formula	system	method	remark	+2/+1 transition level above the VBM of bixbyite In$_2$O$_3$ [eV]	+1/0 transition level above the VBM of bixbyite In$_2$O$_3$ [eV]	0/-1 transition level above the VBM of bixbyite In$_2$O$_3$ [eV]
substitutional C at the O site with added H near the interface between amorphous Al$_2$O$_3$ and bixbyite In$_2$O$_3$(001)	located in bixbyite-type In$_2$O$_3$ at a distance of 6.2 Å from interface 1	TASK	one site in one model; a metastable level in HSE06; the same calculation in HSE06 missed its lab check	1.62	1.71	1.71